DFT results

Li3Lu3Te2O12 (space group R3, #146)
functional: HSE06
magnetic moment: 0.00 Bohr magnetons per atom

Co4NiPd (space group Amm2)
functional: r²SCAN
magnetic moment: 1.40 Bohr magnetons per atom

LiMgF3 (space group Pna21, #33)
functional: r²SCAN
magnetic moment: 0.00 Bohr magnetons per atom

KTaTe2 (space group R-3m, #166)
functional: r²SCAN
magnetic moment: 0.00 Bohr magnetons per atom

CoCr2Br6 (space group Pnn2, #34)
functional: r2SCAN+U+rVV10
magnetic moment: 0.56 Bohr magnetons per atom

Hg4S3 (space group C2, #5)
functional: r²SCAN
magnetic moment: 0.00 Bohr magnetons per atom

diopside (CaMgSi2O6) (space group C2/c)
functional: r²SCAN
magnetic moment: 0.00 Bohr magnetons per atom

U2TiTaN6 (space group C2/m, #12)
functional: r²SCAN
remark: the magnetic order is undecided
magnetic moment: 0.00 Bohr magnetons per atom

In3Te4 (space group R-3m, #166)
functional: r2SCAN+rVV10
magnetic moment: 0.00 Bohr magnetons per atom

Ba3InCl3F6 (space group P63/m, #176)
functional: r²SCAN
magnetic moment: 0.00 Bohr magnetons per atom

LiMnCl4 (space group P21212, #18)
functional: r2SCAN+U
magnetic moment: 0.67 Bohr magnetons per atom

Tl2Cd3(CN2)4 (space group C2/m)
functional: r²SCAN
magnetic moment: 0.00 Bohr magnetons per atom

RbKCuBr4 (space group P21, #4)
functional: r2SCAN+rVV10
magnetic moment: 0.00 Bohr magnetons per atom

Na2MoF6 (space group P42/mnm, #136)
functional: r2SCAN+U
remark: the magnetic order is undecided
magnetic moment: 0.22 Bohr magnetons per atom

Cs2AgAlF6 (space group R-3m, #166)
functional: r²SCAN
magnetic moment: 0.00 Bohr magnetons per atom

antimony(III) fluoride (SbF3) (space group P4/mbm, #127)
functional: r2SCAN+D4
magnetic moment: 0.00 Bohr magnetons per atom

hexagonal Al4SiC4
functional: PBE
magnetic moment: 0.00 Bohr magnetons per atom

Ce2SbH3 (space group P-3m1, #164)
functional: r²SCAN
remark: the magnetic order is undecided
magnetic moment: 0.00 Bohr magnetons per atom

AgBe2AlTe4 (space group I-4, #82)
functional: HSE06
magnetic moment: 0.00 Bohr magnetons per atom

SrCu2O4 (space group I41/a)
functional: PBE
magnetic moment: 0.00 Bohr magnetons per atom

Ba2ZnPb (space group Fm-3m, #225)
functional: r2SCAN+rVV10
magnetic moment: 0.00 Bohr magnetons per atom

FeVO3F (space group Cc, #9)
functional: r2SCAN+U
magnetic moment: 0.00 Bohr magnetons per atom

NpSe3 (space group Pm-3n)
functional: r2SCAN+rVV10
remark: the magnetic order is undecided
magnetic moment: 0.75 Bohr magnetons per atom

BaMnO2 (space group Cmcm, #63)
functional: r²SCAN
magnetic moment: 0.00 Bohr magnetons per atom

La2AlGe2 (space group Cmcm, #63)
functional: LDA
magnetic moment: 0.00 Bohr magnetons per atom

AuBr (space group Cmme)
functional: r2SCAN+D4
magnetic moment: 0.00 Bohr magnetons per atom

KNaNdNbO5 (space group P4/nmm, #129)
functional: r²SCAN
remark: 4f moments left out
magnetic moment: 0.00 Bohr magnetons per atom

caesium tantalate (CsTaO3) (space group C2/m, #12)
functional: PBE
magnetic moment: 0.00 Bohr magnetons per atom

Li7Ga2 (space group P-3m1)
functional: PBE
magnetic moment: 0.00 Bohr magnetons per atom

Ag2ZnSiO4 (space group Pc, #7)
functional: r²SCAN
magnetic moment: 0.00 Bohr magnetons per atom

AlCrVO4 (space group Imma)
functional: r2SCAN+U
magnetic moment: 0.00 Bohr magnetons per atom

Ni6GeBi3S4 (space group Cm, #8)
functional: r2SCAN+rVV10
magnetic moment: 0.00 Bohr magnetons per atom